Task: estimate the DD-PBE0 on HSE06 geometries result for Al on the In site in bixbyite In₂O₃ [#206] (charge +1, spin 1/2, on the In site with 6 O at a mean 2.19 Å, about C2 symmetry, nucleus: In with 6 O at 2.16 to 2.33 Å, 2.33 Å from the atom with the most spin, mean of 2 alike) (remark: the isotropic part lacks core polarization).
Answer: ¹¹⁵In isotropic hyperfine constant -36.6 MHz and ¹¹⁵In dipolar hyperfine coupling T (A∥ = A_iso + 2T) -1.44 MHz

Task: estimate the DD-PBE0 on HSE06 geometries result for Os on the Ga site in ZnGaInO₄ [#10] (Ga and Zn ordered in rows, charge +3, spin 1, about Cs symmetry, nucleus: In with 6 O at 2.14 to 2.39 Å, 3.72 Å from the atom with the most spin) (remark: the isotropic part lacks core polarization).
Answer: ¹¹⁵In isotropic hyperfine constant -6.16 MHz and ¹¹⁵In dipolar hyperfine coupling T (A∥ = A_iso + 2T) 1.79 MHz